1. IrCuIn₄ [P4/mmm]: r²SCAN volume 21.1 A^3/atom